CuAu-ordered InGaP2 in P-4m2 | GGA-PBE | C33: 104.7 GPa | C44: 49.98 GPa | Poisson's ratio (Voigt–Reuss–Hill average): 0.255 | empirical Vickers hardness estimate: 5.901 GPa | longitudinal sound speed in the polycrystalline material: 5.229 km s⁻¹ | speed of sound (shear waves, polycrystal): 2.999 km s⁻¹